DFT results

## TiGeO₄ (100) (space group C2/m, #12), 4.7 Å thick film
r2SCAN+D3(BJ) results
E_vac − E_VBM: 6.5 eV

## HgRbSbSe₃ (001) (space group P2₁/c, #14), 4.2 Å thick film
PBEsol results
E_vac − E_VBM: 4.7 eV